orthorhombic InGaAsP (space group I2$_{1}$2$_{1}$2$_{1}$, no. 24)
functional: HSE06
E$_{form}$: -0.40 eV atom⁻¹

tetragonal Ti$_{5}$Si$_{3}$ (space group I4/mcm, no. 140), spin-orbit: if heavy
functional: r2SCAN with the coupling to phonons
Sommerfeld coefficient γ (r2SCAN, SOC-corrected where applicable): 14.02 mJ/(mol K²)

Sc₃HfTc₂Al₂ (space group Pn-3m), (100) surface
functional: r2SCAN
γ$_{surf}$: 2.07 J/m^2

hexagonal Ba$_{5}$Nb$_{2}$O$_{9}$ (space group P6$_{3}$/mmc, no. 194)
functional: r2SCAN
rigidity modulus: 36 GPa
elastic modulus (E): 92 GPa

monoclinic Pr$_{8}$Ni$_{4}$O$_{17}$ (space group C2, no. 5)
functional: r2SCAN
compression modulus: 166 GPa

alpha-Bi$_{2}$Ti$_{4}$O$_{11}$
functional: r2SCAN
compression modulus: 125 GPa

orthorhombic V$_{2}$BN (space group Cmcm, no. 63)
functional: r2SCAN
rigidity modulus: 220 GPa
elastic modulus (E): 518 GPa

K3NaMgP14 (space group P1), no spin
functional: r2SCAN
atomic volume: 27.6 Å^3/atom

rhombohedral NaTmO$_{2}$ (space group R$\bar{3}$m, no. 166), temperature: 300
functional: r2SCAN
LTC in the direction of easiest heat flow at 300 K from the phonon Boltzmann equation at the r2SCAN level: 14.22 W m⁻¹ K⁻¹
isotropic average of the lattice thermal conductivity tensor at 300 K without isotopic disorder (phonon Boltzmann equation, r2SCAN meta-GGA): 11.11 W m⁻¹ K⁻¹
4ph scattering rate Γ$_{4ph}$ normalised by the total rate for heat-carrying modes at 300 K (BTE with r2SCAN force constants): 8.7 %
phonon mean free path at 50% cumulative lattice thermal conductivity at 300 K (BTE, r2SCAN): 36.7 nm
lattice thermal conductivity along the a axis at 300 K from the Boltzmann transport equation with r2SCAN: 14.22 W m⁻¹ K⁻¹
lattice contribution to the thermal conductivity along b at 300 K (Boltzmann transport, r2SCAN meta-GGA): 14.22 W m⁻¹ K⁻¹

chalcopyrite MgGeP$_{2}$
functional: r2SCAN
r2SCAN high-frequency relative permittivity: 8.38

rhombohedral RbScF$_{3}$ (space group R$\bar{3}$m, no. 166)
functional: r2SCAN
atomic volume: 16.1 Å^3/atom

rhombohedral Pt$_{3}$Te$_{4}$ (space group R3m, no. 160)
functional: r2SCAN+rVV10
compression modulus: 56 GPa

monoclinic Ta$_{7}$Nb$_{11}$Te$_{24}$ (space group P2/m, no. 10)
functional: r2SCAN
r.m.s. velocity on the Fermi surface: 2.56 10⁵ m/s
plasma energy along the a direction: 1.69 eV
plasma frequency for light polarized along b: 2.22 eV
ω$_{p}$ (E ∥ c): 1.61 eV
maximum-to-median ratio of the three plasma frequency components, calculated with r2SCAN: 1.2

monoclinic GaAl$_{3}$N$_{4}$ (space group Pm, no. 6)
functional: r2SCAN with the gap of HSE06, with independent particles
k$_{film}$(193 nm): 0.22
optical constant n of the film at a wavelength of 193 nm: 2.57

cubic perovskite KBiO$_{3}$, wavelength: 633, thickness: 10
functional: r2SCAN
b* (yellowness/blueness): -3
chroma: 10
solar absorptance of a flat surface: 78 %
visible light transmittance of a film 10 nm thick: 76 %
width of the spectral range with hyperbolic behavior: 0.00 eV
reflectance difference between polarizations at 633 nm: 0 points

rhombohedral BiInS$_{2}$ (space group R$\bar{3}$m, no. 166)
functional: optB86b-vdW
ρ: 6.22 g cm⁻³
energy relative to competing phases: 58 meV/atom
DOS at the Fermi level: 0.01 per eV per atom

cubic La$_{3}$Au$_{3}$Sb$_{4}$ (space group I$\bar{4}$3d, no. 220), temperature: 300, bands: hse06, carriers: electrons, doping: 19
functional: AMSET without the carriers' screening of phonons (r2SCAN's bands fitted to HSE06's, with spin-orbit coupling)
electron mobility at 300 K (AMSET): 427 cm²/(V s)
μ$_{e}$ (AMSET, 300 K, second-best axis): 427 cm²/(V s)
POP share of the total electron scattering rate at 300 K (pure crystal): 97 %
1/τ$_{POP}$ (electrons, pure crystal, 300 K): 13.1 per ps
AMSET-calculated mobility at 300 K for an electron concentration of 10¹⁹ cm⁻³: 312 cm²/(V s)
electron conductivity σ$_{n}$ at 300 K (10¹⁹ electrons/cm³, AMSET): 500 S/cm

rhombohedral GaAlSe$_{3}$ (space group R3m, no. 160)
functional: r2SCAN+rVV10
calculated band-gap energy: 1.80 eV

R-Nb$_{2}$O$_{5}$
functional: HSE06
calculated band-gap energy: 3.73 eV
measured: Nb2O5 (amorphous): band gap 3.4 eV

rhombohedral ScSbSe$_{3}$ (space group R3m, no. 160)
functional: G0W0 from r2SCAN, with spin-orbit coupling where it matters, averaged at 300 K, over all directions
average hole effective mass (G0W0): 0.50 m_0

monoclinic ScNb$_{5}$C$_{6}$ (space group C2/m, no. 12)
functional: PBEsol
compression modulus: 297 GPa

orthorhombic CuZn$_{2}$ (space group Cmcm, no. 63)
functional: r2SCAN+rVV10
compression modulus: 127 GPa

monoclinic Zn$_{2}$ZrMo$_{4}$N$_{8}$ (space group P2/c, no. 13)
functional: r2SCAN
magnetic moment per atom: 0.00 Bohr magnetons per atom

monoclinic In$_{4}$S$_{3}$ (space group C2/m, no. 12), temperature: 600, bands: hse06, carriers: holes, doping: 19
functional: perturbation theory (r2SCAN)
ε$_{∞}$ used in AMSET: 9.3